First-principles data

Ga$_3$Al$_2$N$_3$As$_2$ (R3m, #160) | rev-vdW-DF2 | ρ 4.776 g cm⁻³ | ⟨d$_{NN}$⟩ 2.030 Å | a 3.087 Å | c-axis lattice parameter 57.50 Å | mean first-shell distance ⟨R⟩ for the Al site 1.893 Å
ZnMg$_5$O$_6$ (C2/m, #12), +2.4% biaxial strain in the (001) plane | rigid-ion Morse (force field) | elastic strain energy 10.27 meV/atom | mean in-plane stress σ$_∥$ (positive = tensile) 6.839 GPa